DFT results

Formula & Space group & System & Theory & Ideal shear strength [GPa] & Shear strain γ at the maximum of the stress–strain curve [%] \\
\hline
tetragonal nickel cobalt aluminum oxide (NiCoAlO4) & I-42d, No. 122 & plane: (0 1 0), along: 1 0 0 & r2SCAN meta-GGA & 25.8 & 22 \\
FeAl2B2 & P4/mbm & plane: (0 0 1), along: 1 0 0 & DFT (PBEsol) & 17.9 & 22 \\
tetragonal lithium nickel boride (LiNi2B2) & P4/mbm, No. 127 & plane: (0 0 1), along: 1 0 0 & DFT (PBEsol) & 19.3 & 20 \\